Simulation summary

Within LAK on r²SCAN geometries, an O atom (bonded to 2 In and 1 Ga; 2.35 Å from the defect) at an O vacancy (charge +2; the missing O was bonded to 2 In and 1 Ga; nearest metals In at 2.1 Å, Ga at 2.5 Å, In at 2.6 Å, In at 3.2 Å and In at 3.3 Å) in amorphous In-Ga-O with In:Ga = 1:1 (remark: such values missed their lab check; a learned potential made the glass; includes a lasting rearrangement of the glass) is found to have a ¹⁷O quadrupolar coupling constant C_Q of 4.70 MHz. Within HSE06 on r²SCAN geometries, an O atom (bonded to 2 In and 2 Zn; 3.33 Å from the defect) at an O vacancy (charge 0; the missing O was bonded to 3 In and 1 Ga; nearest metals In at 1.7 Å, Ga at 1.8 Å, In at 2.4 Å, In at 2.6 Å and Zn at 3.3 Å) in InGaZnO4 in a low-density amorphous state at 5.53 g/cm³ (remark: such values missed their lab check; a learned potential made the glass) is found to have a ¹⁷O quadrupolar coupling constant C_Q of -3.00 MHz. An O atom (bonded to 2 In and 2 Zn at 1.95 to 2.30 Å) in amorphous In-Zn-O with In:Zn = 5:1 (pristine structure from quench run 1) was studied in LAK on r²SCAN geometries (remark: such values missed their lab check; a learned potential made the glass), where its ¹⁷O quadrupolar coupling constant C_Q equals 1.34 MHz. An O atom (bonded to 3 In and 1 Ga; 2.86 Å from the defect) at an O vacancy holding one H (charge -1; as H on metal; the missing O was bonded to 2 In and 1 Ga; nearest metals Ga at 1.5 Å, In at 2.0 Å, In at 2.4 Å, Ga at 3.0 Å and Ga at 3.4 Å) in amorphous In-Ga-O with In:Ga = 1:2 was studied in HSE06 on r²SCAN geometries (remark: such values missed their lab check; a learned potential made the glass; metals trap two of the electrons, and in HSE06 such forms are almost never as stable as charge +1), where its ¹⁷O quadrupolar coupling constant C_Q equals 1.92 MHz.